Calculated properties

rev-vdW-DF2 predicts that the reaction Ir(C2H4)2(acac)* → Ir(C2H4)(acac)* + C2H4* on Ir(111) precovered with 23.0 B per nm² (1.61 nm² cell, acac: acetylacetonate) (remark: the layer has a lower arrangement that the search missed; the search may have missed a lower arrangement of the layer; DFT didn't follow the whole path) has a transition-state Ir–C bond length for the bond being broken of 2.31 Å, a transition-state imaginary-mode wavenumber with immobile slab atoms, sign dropped of 69 cm⁻¹, a q_ads(TS), net Bader charge of -1.32 e and a ZPE correction to E_a,fwd of -0.02 eV.